First-principles data

1. Ir-Ti-Al compound Ir2TiAl4 in R-3m, No. 166: PET-OMAD-S (machine-learned potential) compression modulus 162 GPa
2. Au4BaCa2SrZn4 in C2/m, No. 12: PET-MAD-S 1.6 (machine-learned potential) compression modulus 44 GPa
3. K2MgZnF6 (potassium magnesium zinc fluoride) in Fm-3m, No. 225: PET-OMAD-S (machine-learned potential) compression modulus 74 GPa
4. Ba2LuAgO4 (barium lutetium silver oxide) in P4/mmm, No. 123: GGA-PBEsol compression modulus 85 GPa
5. SiC3O8 in C2: r²SCAN compression modulus 97 GPa
6. Eu2SeTe in Pmmn: GGA-PBEsol compression modulus 44 GPa
7. Ta-Al compound Ta3Al5 in Cmmm, No. 65: r²SCAN compression modulus 153 GPa
8. LuYO3 (lutetium yttrium oxide) in P2/m, No. 10: SevenNet-l3i5 (machine-learned potential) compression modulus 145 GPa
9. Au2BaGeTe4 in I222, No. 23: PET-MAD-S 1.6 (machine-learned potential) (remark: doubtful: it relaxed to a cell whose proportions differ from the given one's by over 8%) compression modulus 29 GPa
10. AlB2Ga2P5 in R3m, No. 160: GGA-PBEsol compression modulus 104 GPa
11. Cd-Rh-Ni-Hg compound CdRhNiHg in F-43m, No. 216: MACE-MPA-0 (machine-learned potential) compression modulus 124 GPa
12. O8PbSnSrTi2 in Cm, No. 8: GGA-PBEsol compression modulus 112 GPa